Simulation summary

formula & symmetry & functional & result \\
\hline
Pb7In16SnO40 & Fmm2 & HSE06 & calculated SOC-corrected band gap 1.69 eV \\
Ba15Zr12Ti4SnO48 & R3m & r²SCANh & calculated SOC-corrected band gap 3.41 eV; mass density 6.15 g/cm3; signed distance to the hull of all other phases (positive above) 21 meV atom⁻¹ \\
monoclinic CdBe15Te8S8 & No. 5 & r²SCANh & calculated SOC-corrected band gap 2.96 eV; mass density 4.22 g/cm3; signed distance to the hull of all other phases (positive above) 109 meV atom⁻¹ \\
monoclinic Mg15SnNb32O96 & No. 5 & HSE06 & calculated SOC-corrected band gap 2.09 eV \\
monoclinic Mg7Cd8BeSe8S8 & No. 8 & HSEsol & calculated SOC-corrected band gap 2.18 eV; mass density 4.17 g/cm3; signed distance to the hull of all other phases (positive above) 85 meV atom⁻¹ \\
triclinic Bi17Sc6SbO36 & No. 1 & HSEsol & calculated SOC-corrected band gap 3.13 eV; mass density 7.98 g/cm3; signed distance to the hull of all other phases (positive above) 77 meV atom⁻¹ \\
Ag16HfSi7S24 & P1 & r²SCANh & calculated SOC-corrected band gap 2.40 eV; mass density 4.55 g/cm3; signed distance to the hull of all other phases (positive above) 28 meV atom⁻¹ \\
Pb15Zr16SnO48 & Imm2 & HSE06 & calculated SOC-corrected band gap 3.11 eV; mass density 7.77 g/cm3 \\
CdZn7O8 & Cm & HSE06 & calculated SOC-corrected band gap 2.22 eV; mass density 5.83 g/cm3; signed distance to the hull of all other phases (positive above) 20 meV atom⁻¹ \\
monoclinic BiSb15Br48 & No. 8 & HSE06+D3 & calculated SOC-corrected band gap 3.33 eV; mass density 4.77 g/cm3; signed distance to the hull of all other phases (positive above) 10 meV atom⁻¹ \\
tetragonal Mg3Zn12SiSe16 & No. 119 & r²SCANh & calculated SOC-corrected band gap 0.94 eV; mass density 4.68 g/cm3; signed distance to the hull of all other phases (positive above) 86 meV atom⁻¹ \\
cubic Zn27O26Se & No. 216 & HSE06 & calculated SOC-corrected band gap 1.84 eV; mass density 5.67 g/cm3; signed distance to the hull of all other phases (positive above) 40 meV atom⁻¹ \\
Al27AsP26 & F-43m & B3LYP & calculated SOC-corrected band gap 2.94 eV; mass density 2.35 g/cm3; signed distance to the hull of all other phases (positive above) 2 meV atom⁻¹ \\
Mg15In8SnP8N32 & P1 & r²SCANh & calculated SOC-corrected band gap 1.73 eV; mass density 4.56 g/cm3; signed distance to the hull of all other phases (positive above) 45 meV atom⁻¹ \\
Cd16ZnBe7O24 & Pm & r²SCANh & calculated SOC-corrected band gap 1.91 eV; mass density 6.52 g/cm3; signed distance to the hull of all other phases (positive above) 88 meV atom⁻¹ \\
tetragonal BiZn8Ga15Ge8N32 & No. 82 & r²SCANh & calculated SOC-corrected band gap 1.49 eV; mass density 6.33 g/cm3; signed distance to the hull of all other phases (positive above) 68 meV atom⁻¹ \\
triclinic Ag11CuAl12Se12S12 & No. 1 & HSEsol & calculated SOC-corrected band gap 2.56 eV; mass density 4.56 g/cm3; signed distance to the hull of all other phases (positive above) 8 meV atom⁻¹ \\
triclinic Mg8Cd7SnTe4Se12 & No. 1 & HSEsol & calculated SOC-corrected band gap 1.44 eV; mass density 4.64 g/cm3; signed distance to the hull of all other phases (positive above) 78 meV atom⁻¹ \\
monoclinic SrTi8Sn15O32 & No. 8 & r²SCANh & calculated SOC-corrected band gap 1.80 eV; mass density 5.37 g/cm3; signed distance to the hull of all other phases (positive above) 51 meV atom⁻¹ \\
monoclinic CuPdS2 & No. 12 & HSE06 & calculated SOC-corrected band gap 0.49 eV \\
cubic In7AlP8 & No. 216 & HSE06 & calculated SOC-corrected band gap 1.62 eV; mass density 4.48 g/cm3; signed distance to the hull of all other phases (positive above) 11 meV atom⁻¹ \\
Rb8Na16TaSb7Se32 & I-42m & HSEsol & calculated SOC-corrected band gap 2.53 eV; mass density 3.82 g/cm3; signed distance to the hull of all other phases (positive above) 3 meV atom⁻¹ \\
Sc15In16AsO48 & R3 & r²SCANh & calculated SOC-corrected band gap 3.22 eV; mass density 5.73 g/cm3; signed distance to the hull of all other phases (positive above) 56 meV atom⁻¹ \\
rhombohedral Sc15In16GaO48 & No. 146 & r²SCANh & calculated SOC-corrected band gap 4.64 eV; mass density 5.77 g/cm3; signed distance to the hull of all other phases (positive above) 40 meV atom⁻¹ \\